First-principles data

## CH2C* dissociation into CH2* and C* on Ru(0001)
RPBE//rev-vdW-DF2 results
activation energy from the adsorbed reactant: 1.56 eV

## CH3OH* → CH2OH* + H* on Mo(110) precovered with 7.1 F/nm², lateral cell area: 1.12 nm²
r2SCAN+rVV10//rev-vdW-DF2 results
remark: the same calculation in rev-vdW-DF2 missed its lab check on clean surfaces' barriers; the barrier may be too high, as the path starts above the reactants' lowest state; the layer rearranges into a higher form than its reference, and a lower one may exist
activation energy from the adsorbed reactant: 1.03 eV
ETS(covered) − ETS(clean), both relative to the gas phase: 0.17 eV